First-principles data

1. MgZn2O3 (P3m1): PBEsol (remark: without LO-TO splitting) highest optical phonon frequency at Γ 582 cm⁻¹
2. GaAlSe3 (Cmc21): PET-OMat-S+D3(BJ) (machine-learned potential) (remark: without LO-TO splitting) highest optical phonon frequency at Γ 338 cm⁻¹
3. Mg2GeS4 (P-3m1): PBEsol (remark: without LO-TO splitting) highest optical phonon frequency at Γ 417 cm⁻¹
4. Rb2HCl (P4/mmm): LDA (remark: without LO-TO splitting) highest optical phonon frequency at Γ 415 cm⁻¹
5. HfRu4Zn2Ge (P4/mmm): MACE-MPA-0 (machine-learned potential) (remark: without LO-TO splitting) highest optical phonon frequency at Γ 228 cm⁻¹
6. MnAg2Sn (Fm-3m): PBEsol (remark: without LO-TO splitting) highest optical phonon frequency at Γ 148 cm⁻¹
7. Sn2Ge3C (P3m1): MACE-MPA-0 (machine-learned potential) (remark: without LO-TO splitting) highest optical phonon frequency at Γ 463 cm⁻¹
8. Pb3MgO (Pm-3m): HSE06 (remark: without LO-TO splitting) highest optical phonon frequency at Γ 107 cm⁻¹
9. ZnGa2GeO6 (R3): SevenNet-l3i5+D3(BJ) (machine-learned potential) (remark: without LO-TO splitting) highest optical phonon frequency at Γ 663 cm⁻¹
10. Sc4IrPt2Zn (R-3m): PET-OMAD-S (machine-learned potential) (remark: without LO-TO splitting) highest optical phonon frequency at Γ 261 cm⁻¹
11. Na2Zn2BiAs (P-4m2): PBEsol (remark: without LO-TO splitting) highest optical phonon frequency at Γ 232 cm⁻¹
12. Co4Pd3Ni2 (C2/m): PET-OMat-S (machine-learned potential) (remark: without LO-TO splitting) highest optical phonon frequency at Γ 245 cm⁻¹
13. Ru5Al2 (R-3m): SevenNet-0 (machine-learned potential) (remark: without LO-TO splitting) highest optical phonon frequency at Γ 321 cm⁻¹
14. TaNbAs2 (Imm2), +1.2% biaxial strain in the (001) plane: PBEsol (remark: without LO-TO splitting) highest optical phonon frequency at Γ 268 cm⁻¹
15. Zn6IrPt (P4/mmm): SevenNet-l3i5 (machine-learned potential) (remark: without LO-TO splitting) highest optical phonon frequency at Γ 197 cm⁻¹
16. Ta4InSnC2 (P-6m2): HSEsol (remark: without LO-TO splitting) highest optical phonon frequency at Γ 696 cm⁻¹